DFT results

ordered Ga0.5Al0.5Sb (P-4m2), Gd substitutional on Al, ordered phase of the alloy / DD-RSH-CAM / distance from the Gd atom to its nearest neighbour, Sb (charge 0) 2.94 Å / displacement of the Gd atom from the lattice site (charge 0) 2.26 Å